Compound & Space group & Case & Method & Remark & Result \\
\hline
boron nitride & F$\bar{4}$3m, cubic & V$_{\mathrm{N}}$-C$_{\mathrm{N}}$ pair, charge +1, spin 1/2, about Cs symmetry, nucleus: N with 4 B at 1.56 to 1.57 Å, 6.64 Å from the atom with the most spin & r2SCAN on HSE06 geometries & in a test radical the isotropic part was over 25% off the all-electron value & isotropic ¹⁴N hfcc 2.26 MHz; ¹⁴N anisotropic hyperfine constant b (A∥ = a + 2b) 0.38 MHz \\
aluminum nitride & - & S$_{\mathrm{N}}$-Ge$_{\mathrm{Al}}$ pair, charge +1, spin 1/2, about Cs symmetry, nucleus: N with 3 Al at 1.88 to 1.92 Å and 1 Ge at 1.90 Å, 1.9 Å from the atom with the most spin, mean of 2 alike & PBEsol on HSE06 geometries & this charge is never the stable one & isotropic ¹⁴N hfcc 47.8 MHz; ¹⁴N anisotropic hyperfine constant b (A∥ = a + 2b) 5.70 MHz; ¹⁴N nuclear quadrupole coupling constant 1.65 MHz; integrated spin magnetization in the atom's Voronoi volume 0.122 electrons \\
gallium nitride & - & Ca$_{\mathrm{Ga}}$-B$_{\mathrm{Ga}}$ pair, charge 0, spin 1/2, about Cs symmetry, nucleus: N with 4 Ga at 1.94 to 1.95 Å, 2.99 Å from the atom with the most spin, mean of 2 alike & DD-PBE0 on HSE06 geometries & - & isotropic ¹⁴N hfcc 4.07 MHz; ¹⁴N anisotropic hyperfine constant b (A∥ = a + 2b) 2.81 MHz; integrated spin magnetization in the atom's Voronoi volume 0.050 electrons \\